DFT results

According to HSE06 ΔSCF on r2SCAN+rVV10 geometries, a surface O atom (bonded to Hf, and to Ge of the adsorbate; 0.6 Å above the adsorbate-free surface's top heavy atom) beside reacted GeH4 (split into GeH3 (on O) and H (on Hf)) on bare monoclinic HfO2(001) (coverage 0.95 per nm²) (remark: its lab check passed, but had no case like this; the surface is metastable, as it has a lower form; other products may be lower) has a core-level O 1s binding energy (from the vacuum level of the adsorbate-free surface, calibrated to one measured line) of 536.16 eV and a core-level O 1s binding-energy shift (relative to the substrate's own line) of 0.12 eV.
At the r2SCAN+rVV10 level, an isolated Ti atom on TiN(111) precovered with 1 ML of NH at the next-layer N positions (remark: it has partly or wholly broken a bond of the surface; an idealized termination) shows a distance to the nearest H atom (at its lowest site) of 1.78 Å, a height above the clean surface's outermost atom (at its lowest site) of 0.06 Å, a Bader charge (at its lowest site) of 1.90 e and a magnitude of its Hirshfeld spin moment (at its lowest site) of 0.00 μB.